{"compound": "CuTi", "space_group": "Pm-3m", "system": "on the lattice of CuHf", "method": "PET-OMat-S (machine-learned potential)", "compression modulus [GPa]": 69}
{"compound": "orthorhombic B₃AlP₃As", "space_group": "Pmm2, orthorhombic", "method": "GGA-PBEsol", "compression modulus [GPa]": 131}